Calculations on Ta2W2C3N in Fmm2 (-1.5% biaxial strain in the (001) plane) with GGA-PBE yield a unit-cell edge length a of 5.649 Å, a b-axis length of 5.837 Å, a c-axis lattice parameter of 10.37 Å, a density of 15.15 g/cm3, a mean nearest-neighbour (NN) spacing of 2.195 Å and a minimum distance from N to its nearest neighbors of 2.210 Å.